Computed values

crystal  symmetry  case  theory  remark  result  expt.
BiGaO₃  Cm  -  PBEsol  without LO-TO splitting  maximum zone-center phonon frequency (no LO-TO splitting) 631 cm-1  -
paramontroseite VO₂  Pnma  +2% biaxial strain parallel to (001), zero out-of-plane strain  PBEsol+U  -  net magnetic moment μ 0.33 μ_B/atom  -
Ge5S2Se3  I4/mmm  -  r²SCAN+rVV10+SOC  -  heat of formation -0.18 eV/atom  -
Ni₃AgAu₂In₆  R-3  -  BEEF-vdW  -  heat of formation -0.09 eV/atom  -
rhombohedral perovskite BiAlO₃  -  under +4.5% shear between [1-100] and [11-20]  PBEsol  -  low-frequency dielectric constant 53.9  unstrained BiAlO3 (rhombohedral, R3c): static permittivity 94.2 (ceramic, 298 K)
Ta2ZrTiSi2  C2/m  -  r2SCAN  -  electronic density of states near the Fermi level (within about 0.4 eV) 0.583 states/eV per atom; Γ-point frequency of the computational cell's topmost phonon branch 414.7 cm-1; mixing enthalpy with respect to I4/mmm TaTiSi and I4/mmm TaZrSi 3.898 meV per atom  -
TiPtNiZn  I-4m2  -  PBEsol  -  mean Fermi velocity ⟨vF⟩ 1.580 10⁵ m/s; polycrystalline shear modulus in the Voigt-Reuss-Hill approximation 66.51 GPa; E_VRH 179.4 GPa; C11 227.9 GPa; C12 184.8 GPa; C13 168.2 GPa  -
LiIBr₂  P6₃/mmc  uniaxially strained by +2% along [1-100]  PBEsol  without LO-TO splitting  maximum zone-center phonon frequency (no LO-TO splitting) 254 cm-1  -
Ni₂Al  I4/mmm  -  MACE-MPA-0 (machine-learned potential)  -  minimum optical phonon frequency ω_min at the Γ point (imaginary modes negative) 176.4 cm-1  -
Cd2Mg4S5Se  R3m  -  HSE06  -  minimum optical phonon frequency ω_min at the Γ point (imaginary modes negative) 30.50 cm-1  -
FeBe₃  P4/mmm  -  PBEsol  not the ground state  electronic density of states near the Fermi level (within about 0.4 eV) 0.526 states/eV per atom; maximum spin magnetic moment on a single atom 1.000 μ_B  -
Zn₃Se₂O  Cmc2₁  -  r2SCAN  -  mean κ_lat (T = 300 K) 8.684 W m-1 K-1; Tr(κL)/3 at 300 K with zero isotopic mass variance 9.023 W m-1 K-1  -